First-principles data

Q: What does r2SCAN meta-GGA give for Ca6MgZn5 [Cmmm, no. 65]?
A: The formation energy is -0.19 eV per atom.

Task: estimate the r2SCAN+rVV10 result for C10H10ClNO4 [P21/m, no. 11].
Answer: B0 16 GPa